DFT results

the first transition state in the aqueous cleavage of the Si-B bond of Si(OH)3-BH3⁻ (a cluster model of boron-doped silicon) by OH⁻, 3 further explicit waters, etchant at 1 mol/L, dissociative path; at this point: Si-B breaks and 2 H transfers | B3LYP-D4/C-PCM (remark: continuum solvation is poor at so high a charge) | Si-B bond distance (bond to the leaving group): 2.081 Å | magnitude of the unstable-mode frequency: 1379 cm⁻¹